compound; case; method; remark; Mo 3d5/2 binding energy (referenced to the Fermi level, calibrated to one measured line) [eV]; XPS chemical shift of Mo 3d5/2 from the substrate component [eV]; ΔBE_initial(Mo 3d5/2) vs. substrate peak [eV]; final-state contribution to the Mo 3d5/2 core-level shift relative to the substrate peak [eV]
O(2×1)/Mo(110) with threefold-hollow adsorption at θ_O = 0.5; "surface Mo atom (bonded to 10 Mo, and to O of the adsorbate; 1.2 Å below the adsorbate-free surface's top heavy atom) beside reacted HCOOH (split into CHO2 (on Mo) and H (on O)), coverage 0.89 per nm²"; r2SCAN ΔSCF on r2SCAN+rVV10 geometries; other products may be lower; 227.71; -0.19; -0.08; -0.11